Relaxed structures from a DFT study of interstitial Li at the perfect screw dislocation in InP (F-43m)

They can include metastable forms and reference structures, such as a clean host or a free molecule. Learned potentials proposed many of the starting structures, and made any amorphous part.

The defect in the dipole's cell (In288LiP288, charge +2, net moment 1 μB), relaxed in r2SCAN:
577
Lattice="22.1075 -20.4519 2.0873 21.4886 20.4519 -2.0897 0 0 16.707" pbc="T T T"
In 31.309 10.655 -1.028
P 14.398 9.717 -0.788
P 28.892 9.847 -0.798
In 14.39 7.16 -0.697
P 26.484 6.428 -0.603
P 21.645 9.806 -0.565
In 16.803 10.587 -0.631
In 24.051 10.681 -0.609
P 16.804 13.145 -0.599
In 26.457 14.114 -0.636
P 19.248 6.376 -0.537
In 21.65 7.25 -0.517
P 24.049 13.237 -0.537
In 19.209 14.018 -0.506
In 19.275 3.824 -0.375
P 19.19 16.573 -0.343
In 21.589 17.459 -0.323
In 17.098 0.407 -0.037
In 42.388 0.414 0.025
In 24.146 0.454 -0.048
P 21.501 20.006 -0.023
P 14.768 -0.532 0.054
In 6.025 0.498 0.109
In 31.249 0.531 0.203
P 26.743 -3.809 0.427
In 14.697 -3.071 0.418
P 5.918 3.036 0.419
In 37.489 3.705 0.439
In 29.151 -2.94 0.534
P 35.012 2.864 0.64
P 12.346 -4.044 0.744
In 8.327 3.846 0.684
Li 35.001 5.439 0.745
In 12.282 -6.558 0.821
P 8.328 6.413 0.79
P 31.631 -7.225 0.875
In 32.493 7.276 0.921
P 10.749 9.773 1.029
P 32.547 9.815 1.031
In 10.746 7.206 1.14
P 9.836 -7.245 1.185
In 34.032 -6.392 1.245
P 30.092 6.489 1.249
P 34 -3.793 1.345
In 30.109 3.958 1.311
In 13.173 10.577 1.259
In 27.682 10.71 1.322
P 13.229 2.889 1.385
P 15.614 6.336 1.427
P 27.694 13.268 1.415
P 11.15 -0.613 1.527
In 18.021 7.202 1.535
In 25.27 7.287 1.491
P 18.018 9.76 1.472
P 25.275 9.842 1.466
In 20.424 10.632 1.525
In 15.582 13.995 1.472
P 4.943 -3.782 1.646
In 36.437 -3.039 1.633
In 7.34 -2.874 1.568
P 27.736 3.013 1.632
In 15.624 3.778 1.589
P 22.87 6.407 1.577
P 20.417 13.188 1.581
In 22.822 14.064 1.571
P 20.491 2.966 1.744
In 22.885 3.853 1.735
P 22.791 16.616 1.749
P 36.27 -0.48 1.967
In 13.458 0.383 2.011
In 27.696 0.451 1.995
P 18.197 -0.466 2.121
P 25.329 -0.421 2.076
In 20.586 0.424 2.073
In 38.719 0.372 2.088
In 2.391 0.456 2.084
P 7.237 -0.354 2.175
P 20.815 -17.489 2.404
In 23.219 -16.599 2.414
P 23.093 -3.84 2.401
In 18.28 -3.013 2.394
P 15.882 -3.89 2.533
In 25.491 -2.959 2.461
P 38.672 2.913 2.515
In 4.723 3.876 2.526
P 23.181 -14.045 2.568
In 18.355 -13.248 2.606
In 25.592 -13.177 2.65
In 20.738 -9.824 2.618
P 20.722 -7.268 2.565
In 23.129 -6.394 2.576
P 15.903 -14.14 2.712
P 18.32 -10.697 2.67
P 25.587 -10.617 2.679
P 28 -7.185 2.734
In 15.894 -6.441 2.67
P 30.457 -3.765 2.726
In 11.036 -3.015 2.702
In 27.996 -9.746 2.823
P 9.552 3.124 2.844
In 13.485 -9.843 2.884
P 13.488 -7.296 2.925
In 30.421 -6.345 2.92
In 33.742 3.736 2.904
P 33.811 6.338 2.919
In 9.484 0.589 3.094
In 31.271 0.568 3.143
In 31.317 10.69 3.161
P 35.286 -7.315 3.311
In 8.622 -6.325 3.318
P 11.983 6.345 3.279
P 31.316 3.11 3.384
In 11.987 3.773 3.399
In 28.881 7.314 3.38
P 14.381 9.759 3.393
P 28.901 9.864 3.39
P 8.662 -3.755 3.519
In 32.835 -3.047 3.523
In 14.392 7.194 3.483
In 16.796 10.603 3.544
In 26.456 14.101 3.535
P 19.24 6.358 3.64
P 26.488 6.441 3.575
P 21.644 9.795 3.611
In 24.049 10.671 3.568
P 16.788 13.165 3.575
P 24.049 13.226 3.637
P 37.68 -3.895 3.697
P 16.85 2.919 3.726
In 26.505 3.888 3.699
In 21.643 7.239 3.657
In 19.198 14.029 3.673
In 40.084 -3.026 3.84
In 3.704 -2.949 3.781
P 24.113 3.006 3.836
In 19.254 3.802 3.803
P 19.168 16.586 3.839
In 21.571 17.47 3.861
P 40.006 -0.474 4.116
P 29.032 -0.365 4.073
In 16.89 0.384 4.145
P 3.535 -0.416 4.165
P 21.808 -0.441 4.173
In 35.279 0.369 4.213
In 42.401 0.416 4.165
In 24.18 0.462 4.152
P 21.464 20.016 4.168
P 14.454 -0.486 4.257
In 5.908 0.456 4.25
P 24.429 -17.451 4.484
In 19.597 -16.651 4.517
P 19.498 -3.869 4.491
In 21.894 -2.987 4.472
P 26.734 -3.79 4.595
In 14.632 -3.028 4.594
P 5.944 3.018 4.599
In 37.448 3.783 4.644
P 19.55 -14.094 4.681
P 26.801 -14.021 4.744
In 21.966 -13.209 4.661
P 21.953 -10.653 4.709
P 17.119 -7.29 4.743
P 24.355 -7.221 4.684
In 19.524 -6.419 4.652
In 29.129 -2.893 4.675
P 32.969 -0.624 4.675
In 17.137 -9.837 4.779
In 24.366 -9.781 4.753
In 26.765 -6.352 4.787
In 14.764 -13.214 4.902
In 29.21 -13.173 4.932
P 14.719 -10.687 4.935
P 29.206 -10.617 4.928
P 12.192 -3.772 4.893
P 35.053 2.878 4.861
In 8.327 3.963 4.906
In 12.228 -6.36 4.992
P 8.315 6.496 4.981
P 31.633 -7.254 5.05
In 32.541 7.238 5.094
In 31.628 -9.817 5.163
P 10.75 9.788 5.208
P 32.55 9.791 5.193
In 10.753 7.224 5.315
P 9.83 -7.204 5.369
In 34.081 -6.576 5.411
P 30.124 6.445 5.427
P 34.142 -4.052 5.491
In 30.089 3.893 5.516
In 13.171 10.588 5.475
In 27.672 10.71 5.502
P 13.211 2.827 5.596
P 15.607 6.314 5.597
P 18.016 9.756 5.64
P 25.269 9.835 5.645
P 27.675 13.261 5.598
In 7.365 -2.921 5.719
In 18.014 7.195 5.709
In 25.265 7.281 5.67
In 20.424 10.63 5.698
P 20.422 13.189 5.749
In 15.581 13.983 5.67
In 22.829 14.068 5.743
P 4.953 -3.799 5.816
In 36.498 -3.09 5.813
P 27.706 3.044 5.813
In 15.61 3.749 5.775
P 22.865 6.408 5.753
P 20.491 2.967 5.915
In 22.885 3.856 5.902
P 22.807 16.623 5.913
In 9.461 0.551 6.045
In 27.797 0.507 6.116
P 18.192 -0.478 6.215
P 36.575 -0.543 6.174
In 20.571 0.421 6.207
P 7.121 -0.416 6.302
P 25.416 -0.401 6.259
In 38.911 0.397 6.271
In 2.373 0.455 6.298
In 13.352 0.347 6.443
P 20.812 -17.491 6.579
In 23.215 -16.605 6.586
P 23.115 -3.825 6.59
In 18.266 -3.019 6.552
In 25.516 -2.944 6.647
P 23.182 -14.05 6.74
P 15.871 -3.903 6.664
P 38.694 2.926 6.674
In 4.717 3.875 6.677
In 18.362 -13.235 6.796
In 25.592 -13.177 6.826
In 20.749 -9.81 6.802
P 20.734 -7.254 6.75
In 15.892 -6.453 6.831
In 23.143 -6.382 6.758
P 15.952 -14.114 6.93
P 18.337 -10.682 6.859
P 25.581 -10.62 6.853
P 27.984 -7.208 6.903
P 30.401 -3.804 6.863
P 32.972 -0.631 6.928
In 13.48 -9.84 7.035
In 27.994 -9.77 6.994
P 13.476 -7.292 7.023
P 9.542 2.985 6.973
In 33.779 3.802 7.02
In 30.399 -6.372 7.081
In 11.04 -3.124 7.136
P 33.777 6.36 7.124
In 31.316 10.651 7.334
In 8.601 -6.345 7.514
In 32.825 -3.154 7.451
P 11.968 6.338 7.45
In 28.884 7.31 7.533
P 35.275 -7.304 7.565
P 11.148 -0.611 7.618
P 31.344 3.088 7.59
In 11.938 3.772 7.551
P 14.398 9.717 7.565
P 28.894 9.854 7.559
P 8.612 -3.79 7.735
In 14.39 7.161 7.657
In 16.804 10.586 7.722
In 24.053 10.681 7.745
In 26.458 14.112 7.719
P 19.248 6.377 7.816
P 26.488 6.437 7.752
In 21.651 7.251 7.836
P 21.647 9.806 7.788
P 16.804 13.145 7.754
P 24.05 13.237 7.817
In 19.209 14.018 7.846
P 37.67 -3.911 7.922
In 3.721 -2.936 7.948
P 16.882 2.934 7.907
In 26.481 3.887 7.901
In 40.068 -3.029 8.037
P 24.093 3.003 8.011
In 19.275 3.825 7.977
P 19.189 16.573 8.008
In 21.588 17.459 8.03
In 35.172 0.344 8.133
In 31.159 0.636 8.199
P 3.624 -0.398 8.34
P 21.765 -0.435 8.335
P 28.899 -0.434 8.32
In 17.097 0.408 8.316
In 24.152 0.457 8.297
P 21.501 20.005 8.329
P 14.767 -0.531 8.407
P 39.994 -0.482 8.374
In 42.381 0.416 8.382
In 6.025 0.498 8.463
In 21.875 -2.981 8.642
P 24.42 -17.448 8.663
In 19.606 -16.631 8.696
P 19.475 -3.862 8.663
In 21.981 -13.205 8.839
In 19.509 -6.416 8.828
P 26.753 -3.8 8.782
In 14.697 -3.069 8.773
P 5.918 3.036 8.773
In 37.43 3.752 8.797
P 19.573 -14.081 8.861
P 26.804 -14.019 8.92
P 21.963 -10.65 8.887
In 24.372 -9.781 8.933
P 17.099 -7.284 8.923
P 24.361 -7.223 8.864
In 29.172 -2.962 8.896
In 14.708 -13.239 9.03
In 17.113 -9.839 8.955
In 26.77 -6.361 8.965
P 35.02 2.826 8.973
In 8.327 3.847 9.037
In 29.208 -13.15 9.142
P 14.693 -10.683 9.11
P 29.212 -10.593 9.117
P 12.346 -4.041 9.098
P 8.328 6.414 9.143
P 31.629 -7.221 9.225
In 12.282 -6.554 9.179
In 31.639 -9.795 9.344
In 32.551 7.238 9.269
P 10.748 9.774 9.381
P 32.552 9.793 9.383
P 9.837 -7.247 9.54
In 10.745 7.207 9.493
In 34.027 -6.381 9.595
P 30.114 6.501 9.605
In 13.171 10.581 9.61
P 33.986 -3.776 9.692
P 13.229 2.89 9.739
In 30.073 3.975 9.675
In 27.686 10.708 9.682
P 15.614 6.336 9.78
In 25.272 7.289 9.847
P 18.018 9.759 9.826
P 25.277 9.843 9.821
P 27.695 13.266 9.771
In 15.582 13.993 9.826
In 7.34 -2.874 9.923
P 11.149 -0.612 9.881
In 15.625 3.778 9.943
P 22.871 6.408 9.931
In 18.021 7.202 9.889
In 20.424 10.632 9.878
P 20.417 13.188 9.933
In 22.822 14.063 9.924
P 4.943 -3.783 10
In 36.431 -3.043 9.99
P 27.713 3.032 9.988
P 20.488 2.966 10.096
In 22.881 3.855 10.088
P 22.792 16.615 10.101
P 36.25 -0.492 10.325
In 27.673 0.487 10.349
P 25.324 -0.421 10.427
In 13.458 0.383 10.364
In 20.584 0.423 10.422
In 38.697 0.38 10.441
In 2.39 0.455 10.437
P 18.196 -0.466 10.473
P 7.238 -0.355 10.529
In 18.28 -3.013 10.747
P 20.811 -17.488 10.76
In 23.215 -16.599 10.769
P 23.098 -3.837 10.755
In 25.496 -2.959 10.817
P 23.185 -14.045 10.923
P 20.725 -7.265 10.919
In 23.132 -6.392 10.931
P 15.882 -3.891 10.886
P 38.652 2.92 10.854
In 4.722 3.876 10.879
In 18.339 -13.254 10.961
In 25.594 -13.177 11.004
P 18.328 -10.698 11.024
P 25.588 -10.616 11.033
In 20.74 -9.821 10.973
In 15.893 -6.442 11.024
P 15.924 -14.137 11.066
P 28 -7.183 11.089
P 30.455 -3.769 11.095
In 11.035 -3.014 11.057
In 13.485 -9.846 11.242
In 27.997 -9.746 11.177
P 9.553 3.125 11.197
In 33.811 3.766 11.155
P 13.488 -7.298 11.28
In 30.424 -6.355 11.277
P 33.785 6.331 11.296
In 9.484 0.59 11.447
In 31.326 10.674 11.51
P 11.982 6.345 11.632
P 35.283 -7.31 11.659
In 8.624 -6.329 11.674
P 31.356 3.139 11.711
In 28.891 7.304 11.736
P 14.381 9.759 11.744
P 28.906 9.856 11.748
In 31.158 0.639 11.833
In 11.987 3.773 11.752
In 14.391 7.195 11.836
P 8.663 -3.758 11.874
In 32.831 -3.057 11.89
P 26.491 6.444 11.932
In 16.796 10.602 11.898
In 24.048 10.671 11.922
P 16.789 13.163 11.929
In 26.455 14.101 11.889
P 37.68 -3.899 12.05
P 19.239 6.357 11.994
In 21.642 7.239 12.011
P 21.643 9.795 11.964
P 24.049 13.226 11.991
In 19.198 14.029 12.025
In 3.704 -2.95 12.134
P 16.849 2.918 12.079
In 26.489 3.894 12.07
In 40.084 -3.026 12.19
P 24.103 3.004 12.19
In 19.254 3.801 12.158
P 19.169 16.586 12.189
In 21.572 17.469 12.213
P 28.939 -0.404 12.44
P 40.004 -0.474 12.459
P 3.536 -0.416 12.518
P 21.799 -0.444 12.522
In 16.89 0.383 12.498
In 42.399 0.416 12.515
In 24.169 0.46 12.505
P 21.466 20.016 12.517
P 14.454 -0.487 12.61
In 35.265 0.374 12.567
In 5.909 0.456 12.604
P 24.429 -17.452 12.837
P 19.494 -3.873 12.843
In 21.89 -2.99 12.825
In 19.58 -16.65 12.868
In 14.631 -3.03 12.947
P 19.556 -14.093 13.031
In 21.967 -13.211 13.015
P 24.353 -7.224 13.039
In 19.519 -6.425 13.004
P 26.726 -3.796 12.957
P 5.944 3.017 12.952
In 37.44 3.779 12.99
P 26.801 -14.021 13.099
P 21.954 -10.654 13.063
In 17.122 -9.852 13.124
In 24.366 -9.784 13.107
P 17.114 -7.3 13.096
In 26.762 -6.359 13.145
In 29.13 -2.937 13.063
P 32.965 -0.639 13.103
In 14.715 -13.274 13.18
P 12.191 -3.774 13.247
P 35.035 2.883 13.178
In 29.21 -13.174 13.286
P 14.714 -10.726 13.281
P 29.207 -10.617 13.282
In 12.227 -6.363 13.344
In 8.327 3.962 13.259
P 8.315 6.495 13.335
P 31.635 -7.257 13.408
In 32.534 7.222 13.411
In 31.629 -9.82 13.518
P 10.751 9.786 13.563
P 32.549 9.776 13.554
P 9.832 -7.216 13.723
In 10.754 7.222 13.669
In 34.083 -6.579 13.764
P 34.146 -4.054 13.85
P 30.128 6.414 13.787
In 13.172 10.585 13.827
P 13.211 2.826 13.95
In 30.091 3.857 13.903
In 27.671 10.709 13.852
P 15.606 6.314 13.95
In 25.263 7.28 14.026
P 18.015 9.755 13.994
P 25.269 9.835 13.999
P 27.675 13.259 13.951
In 15.582 13.984 14.022
In 7.365 -2.921 14.072
In 15.61 3.749 14.129
P 22.863 6.406 14.107
In 18.013 7.194 14.062
In 20.423 10.63 14.051
P 20.421 13.189 14.102
In 22.828 14.068 14.096
P 4.952 -3.8 14.169
In 36.503 -3.087 14.165
P 27.698 3.029 14.165
P 20.49 2.965 14.27
In 22.884 3.854 14.262
P 22.806 16.624 14.267
In 9.461 0.551 14.398
P 36.573 -0.536 14.522
In 27.769 0.495 14.526
P 18.19 -0.48 14.569
P 25.388 -0.408 14.611
In 20.569 0.419 14.561
In 38.916 0.382 14.617
In 2.374 0.454 14.65
P 7.122 -0.416 14.655
In 13.353 0.346 14.796
P 20.81 -17.491 14.924
In 23.213 -16.606 14.937
P 23.105 -3.831 14.944
In 18.263 -3.022 14.904
P 15.868 -3.908 15.017
In 25.503 -2.947 15.008
P 38.705 2.916 15.009
In 4.718 3.875 15.029
P 23.181 -14.051 15.096
In 18.35 -13.239 15.133
P 20.729 -7.259 15.103
In 23.137 -6.387 15.112
P 15.937 -14.117 15.241
In 25.591 -13.179 15.182
P 18.332 -10.686 15.206
P 25.58 -10.622 15.208
In 20.744 -9.814 15.152
In 15.888 -6.458 15.18
P 30.412 -3.811 15.235
In 27.994 -9.772 15.349
P 27.985 -7.211 15.259
P 9.542 2.985 15.327
In 33.705 3.716 15.32
In 13.478 -9.852 15.366
P 13.474 -7.302 15.373
In 30.401 -6.378 15.441
P 32.958 -0.63 15.358
In 11.04 -3.125 15.489
P 33.761 6.332 15.479
In 32.844 -3.158 15.821
P 11.968 6.337 15.804
P 35.277 -7.307 15.918
In 8.601 -6.346 15.864
P 31.325 2.962 15.946
In 11.938 3.772 15.904
In 28.875 7.302 15.879
P 11.149 -0.612 15.972
P 8.612 -3.792 16.087
P 37.674 -3.91 16.274
In 3.72 -2.936 16.301
P 16.882 2.933 16.261
In 26.492 3.876 16.268
In 40.074 -3.032 16.389
P 24.097 3 16.367
In 35.171 0.327 16.493
P 40.003 -0.485 16.722
P 3.623 -0.398 16.693
P 21.76 -0.438 16.692
P 28.912 -0.428 16.652
P 24.42 -17.449 17.014
In 19.616 -16.635 17.045
P 19.47 -3.865 17.016
In 21.869 -2.983 16.997
P 19.56 -14.084 17.206
In 21.974 -13.207 17.192
P 21.957 -10.653 17.239
P 24.356 -7.228 17.217
In 19.506 -6.418 17.18
P 26.804 -14.02 17.275
In 14.719 -13.221 17.321
In 17.113 -9.839 17.3
In 24.368 -9.785 17.286
P 17.096 -7.286 17.275
In 26.765 -6.366 17.319
In 29.208 -13.151 17.496
P 14.688 -10.678 17.456
P 29.212 -10.595 17.471
In 31.64 -9.797 17.7
